Computed values

Within r2SCAN meta-GGA, Sc5Sn2 in C2/c is found to have a field gradient Vzz (Sn) of -9.35 ×10²¹ V/m² and a field gradient's asymmetry (Sn) of 0.18.

La$_4$SnTe$_3$ in I4/mmm, #139 was studied in r2SCAN+rVV10, where its field gradient Vzz (Sn) equals -3.76 ×10²¹ V/m² and its field gradient's asymmetry (Sn) equals 0.00.

TaMoMn$_4$ in F$\bar{4}$3m, #216 was studied in r2SCAN meta-GGA, where its field gradient Vzz (Ta) equals 2.27 ×10²¹ V/m², its field gradient's asymmetry (Ta) equals 0.31, its quadrupole coupling size (Ta) equals 174 MHz, its highest NQR line (Ta) equals 36.9 MHz, its field gradient Vzz (Mo) equals 3.37 ×10²¹ V/m² and its field gradient's asymmetry (Mo) equals 0.05.

RbMgScF$_6$ in Imma, #74 was studied in r2SCAN meta-GGA, where its field gradient Vzz (Rb) equals -2.23 ×10²¹ V/m², its field gradient's asymmetry (Rb) equals 0.50, its quadrupole coupling size (Rb) equals 7.19 MHz, its highest NQR line (Rb) equals 3.74 MHz, its field gradient Vzz (Mg) equals -1.57 ×10²¹ V/m² and its field gradient's asymmetry (Mg) equals 0.07.

Sc$_4$GeSiN$_2$ in P$\bar{6}$m2, #187 was studied in r2SCAN meta-GGA, where its field gradient Vzz (N) equals 0.26 ×10²¹ V/m², its field gradient's asymmetry (N) equals 0.00, its quadrupole coupling size (N) equals 0.127 MHz and its highest NQR line (N) equals 0.095 MHz.

NaMg2(SO3)2(OH)·H2O in P-1 was studied in r2SCAN+rVV10, where its field gradient Vzz (Na) equals -1.18 ×10²¹ V/m², its field gradient's asymmetry (Na) equals 0.23, its quadrupole coupling size (Na) equals 2.96 MHz and its highest NQR line (Na) equals 1.49 MHz.

Within r2SCAN+rVV10, HgIn$_3$Br$_3$ in R$\bar{3}$, #148 is found to have a field gradient Vzz (In) of 4.38 ×10²¹ V/m², a field gradient's asymmetry (In) of 0.57, a quadrupole coupling size (In) of 81.8 MHz, a highest NQR line (In) of 13.3 MHz, a field gradient Vzz (Br) of -13.2 ×10²¹ V/m² and a field gradient's asymmetry (Br) of 0.63.

C$_{10}$H$_{11}$NO$_2$ in P2$_1$, #4 was studied in r2SCAN+rVV10, where its field gradient Vzz (N) equals -7.92 ×10²¹ V/m², its field gradient's asymmetry (N) equals 0.07, its quadrupole coupling size (N) equals 3.91 MHz and its highest NQR line (N) equals 3.00 MHz.

Within r2SCAN meta-GGA, Ca$_2$Al in C2/m, #12 is found to have a field gradient Vzz (Al) of -0.79 ×10²¹ V/m², a field gradient's asymmetry (Al) of 0.97, a quadrupole coupling size (Al) of 2.79 MHz and a highest NQR line (Al) of 0.740 MHz.

Within r2SCAN meta-GGA, HfRh3B in Pm-3m is found to have a field gradient Vzz (Hf) of 0.00 ×10²¹ V/m², a field gradient Vzz (Rh) of -3.39 ×10²¹ V/m², a field gradient's asymmetry (Rh) of 0.00 and a field gradient Vzz (B) of 0.00 ×10²¹ V/m².

wurtzite CdTe was studied in r2SCAN+rVV10, where its field gradient Vzz (Cd) equals 0.021 ×10²¹ V/m², its field gradient's asymmetry (Cd) equals 0.00, its field gradient Vzz (Te) equals 0.86 ×10²¹ V/m² and its field gradient's asymmetry (Te) equals 0.00.

SnBF$_4$ in P2$_1$/c, #14 was studied in r2SCAN meta-GGA, where its field gradient Vzz (Sn) equals 39.7 ×10²¹ V/m², its field gradient's asymmetry (Sn) equals 0.76, its field gradient Vzz (B) equals 0.32 ×10²¹ V/m², its field gradient's asymmetry (B) equals 0.53, its quadrupole coupling size (B) equals 0.313 MHz and its highest NQR line (B) equals 0.164 MHz.

Ti$_6$ZnAl$_3$ in P2$_1$/m, #11 was studied in r2SCAN meta-GGA, where its field gradient Vzz (Zn) equals 1.74 ×10²¹ V/m², its field gradient's asymmetry (Zn) equals 0.69, its quadrupole coupling size (Zn) equals 5.12 MHz and its highest NQR line (Zn) equals 1.43 MHz.

Within r2SCAN+rVV10, AgNb2Te4 in Pm is found to have a field gradient Vzz (Ag) of -7.83 ×10²¹ V/m² and a field gradient's asymmetry (Ag) of 0.17.

KAg2GeF8 in P-1 was studied in r2SCAN meta-GGA, where its field gradient Vzz (K) equals 2.89 ×10²¹ V/m², its field gradient's asymmetry (K) equals 0.84, its quadrupole coupling size (K) equals 4.21 MHz, its highest NQR line (K) equals 2.34 MHz, its field gradient Vzz (Ag) equals 6.01 ×10²¹ V/m² and its field gradient's asymmetry (Ag) equals 0.34.

Within r2SCAN meta-GGA, TlRhUS3 in Cmcm is found to have a field gradient Vzz (Tl) of -10.6 ×10²¹ V/m², a field gradient's asymmetry (Tl) of 0.26, a field gradient Vzz (Rh) of 9.77 ×10²¹ V/m² and a field gradient's asymmetry (Rh) of 0.67.

BaMg$_2$Ga$_4$Al in R$\bar{3}$m, #166 was studied in r2SCAN meta-GGA, where its field gradient Vzz (Ba) equals -3.82 ×10²¹ V/m², its field gradient's asymmetry (Ba) equals 0.00, its quadrupole coupling size (Ba) equals 21.8 MHz, its highest NQR line (Ba) equals 10.9 MHz, its field gradient Vzz (Mg) equals 0.36 ×10²¹ V/m² and its field gradient's asymmetry (Mg) equals 0.00.

Rb$_3$LaY$_2$S$_6$ in C2/m, #12 was studied in r2SCAN+rVV10, where its field gradient Vzz (La) equals 7.25 ×10²¹ V/m², its field gradient's asymmetry (La) equals 0.02, its quadrupole coupling size (La) equals 36.1 MHz, its highest NQR line (La) equals 7.73 MHz, its field gradient Vzz (Y) equals 2.05 ×10²¹ V/m² and its field gradient's asymmetry (Y) equals 0.02.

Within r2SCAN meta-GGA, Mg$_5$Zn$_2$ in C2/c, #15 is found to have a field gradient Vzz (Zn) of -2.73 ×10²¹ V/m², a field gradient's asymmetry (Zn) of 0.32, a quadrupole coupling size (Zn) of 8.04 MHz and a highest NQR line (Zn) of 2.37 MHz.

Within r2SCAN meta-GGA, Ca2PbPtO6 in P21/c is found to have a field gradient Vzz (Ca) of -3.02 ×10²¹ V/m², a field gradient's asymmetry (Ca) of 0.58, a quadrupole coupling size (Ca) of 2.98 MHz, a highest NQR line (Ca) of 0.617 MHz, a field gradient Vzz (Pb) of -5.75 ×10²¹ V/m² and a field gradient's asymmetry (Pb) of 0.60.

Within r2SCAN meta-GGA, CrSbS in P2$_1$3, #198 is found to have a field gradient Vzz (Cr) of 0.128 ×10²¹ V/m², a field gradient's asymmetry (Cr) of 0.00, a quadrupole coupling size (Cr) of 0.464 MHz, a highest NQR line (Cr) of 0.232 MHz, a field gradient Vzz (Sb) of 57.6 ×10²¹ V/m² and a field gradient's asymmetry (Sb) of 0.00.

Ta$_3$Fe in P2$_1$/m, #11 was studied in r2SCAN meta-GGA, where its field gradient Vzz (Fe) equals 5.21 ×10²¹ V/m² and its field gradient's asymmetry (Fe) equals 0.05.

LaCu3Mn4O12 in Im-3 was studied in r2SCAN+U, where its field gradient Vzz (La) equals 0.00 ×10²¹ V/m², its field gradient Vzz (Cu) equals -10.5 ×10²¹ V/m², its field gradient's asymmetry (Cu) equals 0.14, its quadrupole coupling size (Cu) equals 55.8 MHz, its highest NQR line (Cu) equals 28.0 MHz and its field gradient Vzz (Mn) equals -0.79 ×10²¹ V/m².

RbTlCuBr$_4$ in P2$_1$, #4 was studied in r2SCAN+U+rVV10, where its field gradient Vzz (Cu) equals -14.2 ×10²¹ V/m², its field gradient's asymmetry (Cu) equals 0.15, its quadrupole coupling size (Cu) equals 75.6 MHz and its highest NQR line (Cu) equals 38.0 MHz.